{"formula": "orthorhombic Ti2VSi3", "sg": "Amm2", "case": "biaxially strained by +0.5% in the (010) plane", "xc": "DFT-r2SCAN", "mean atomic volume [Å3/atom]": 14.0}
{"formula": "monoclinic ordered AlSb0.6As0.4", "sg": "C2", "xc": "DFT (LDA)", "mean atomic volume [Å3/atom]": 25.8}
{"formula": "tetragonal Ag4Mg5Al", "sg": "P4/mmm", "xc": "DFT-PBEsol", "mean atomic volume [Å3/atom]": 18.0}
{"formula": "rhombohedral NaCa3Ta4N8", "sg": "R-3m", "case": "uniaxial [11-20] strain of -1.5%", "xc": "DFT-r2SCAN", "mean atomic volume [Å3/atom]": 11.9}
{"formula": "WSn2S6", "sg": "C2/m", "case": "+2% uniaxial strain along [010]", "xc": "r2SCAN+rVV10", "mean atomic volume [Å3/atom]": 22.6}
{"formula": "Ta5Al", "sg": "Cmmm", "case": "+0.75% uniaxial strain along [010]", "xc": "EAM (force field)", "remark": "doubtful: it relaxed to a cell whose proportions differ from the given one's by over 8%", "mean atomic volume [Å3/atom]": 18.2}
{"formula": "trigonal MgPb5Se2Te4", "sg": "P3m1", "xc": "DFT-r2SCAN", "mean atomic volume [Å3/atom]": 38.9}
{"formula": "orthorhombic MgY2O4", "sg": "Cmce", "xc": "DFT-PBEsol", "mean atomic volume [Å3/atom]": 12.1}